crystal	case	method	remark	Ga 1s binding energy shift in the initial-state approximation, relative to the Ga mean in the pristine film [eV]	Ga 1s BE shift (initial state only, same atom, defective minus pristine) [eV]
amorphous InGaZnO4 quenched at 270 K/ps	Ga atom (bonded to 4 O; 3.33 Å from the defect) at an O vacancy holding one H (charge -1; as H on metal; the missing O was bonded to 2 In, 1 Ga and 1 Zn; nearest metals Zn at 1.8 Å, In at 1.8 Å, Ga at 1.9 Å, In at 2.7 Å and Ga at 3.3 Å)	DFT-r2SCAN	not checked against measurements; a learned potential made the glass; it may ionize in a larger cell; metals trap two of the electrons, and in HSE06 such forms are almost never as stable as charge +1; includes a lasting rearrangement of the glass; without the cell's charged background, about 0.2 eV higher per unit of positive charge; with the core hole its sign may differ	-0.02	-0.04